DFT (PBEsol) gives the band of the O-H stretch of hydrogen-bonded OH bonded to Al and Hf (one mode per cell) at the reacting site after the step O-H* + Hf(NMe2)4 → O-Hf(NMe2)3* + HNMe2 on (OH + H)/AlN(10-10) at full coverage (one OH atop each surface Al, one H atop each surface N) (0.9 nm² cell) (remark: the product may have lower forms) a harmonic wavenumber of 3343 cm^-1.

RPBE at r2SCAN's lattice gives a pair made of nitrogen incorporated on the oxygen sublattice and titanium incorporated on the hafnium sublattice (N_O–Ti_Hf) in ferroelectric orthorhombic hafnium oxide (charge +1, at a 3-fold site of O, C1 symmetry, local vibrational mode: the only one, mainly a stretch of O-N) (remark: its lab check passed, but had no case like this; may lie within the host's longitudinal optical band) a harmonic wavenumber of 803 cm^-1.

DFT (PBEsol) predicts that the band of the wag of NH2 bonded to Hf and Si (the lower in wavenumber of 2 such; one mode per cell) at the reacting site before the step N-HfCl2(NH2)* + NH3 → N-HfCl(NH2)2* + HCl (earlier: HfCl4 binds at N-H and loses Cl as HCl, then NH3 replaces the grafted group's Cl with NH2, releasing HCl) on (0001)-oriented β-Si3N4 with 6.0 NH2 and 6.0 NH surface species per nm² (1.5 nm² cell) (remark: such values missed their lab check in r2SCAN+rVV10) has a harmonic wavenumber of 839 cm^-1.

r2SCAN+rVV10 predicts that the band of the rock of BH2 bonded to two Ge (mixed with the twist of BH2 bonded to two Ge; one mode per cell) at the reacting site after the step B2H6(g) → BH3* + BH3(g) (at the two atoms of one dimer (bare Ge and bare Ge)) on otherwise H-covered Ge(001)-2×1 (2.6 nm² cell) (remark: the product may have lower forms) has a harmonic wavenumber of 605 cm^-1 and a harmonic wavenumber after deuteration (H → D) of 466 cm^-1.